Task: estimate the LAK result for monoclinic Ga2B2AsBi3 (space group No. 5) (remark: doubtful: it includes the strain energy of another functional's geometry).
Answer: enthalpy of mixing ΔH_mix from the I-42m end members Ga4AsBi3 and B4AsBi3 76.03 meV/atom

Q: What does LDA give for monoclinic Ga3BAsBi3 (space group No. 8) (remark: doubtful: it includes the strain energy of another functional's geometry)?
A: The enthalpy of mixing ΔH_mix from the I-42m end members Ga4AsBi3 and B4AsBi3 is 44.10 meV/atom.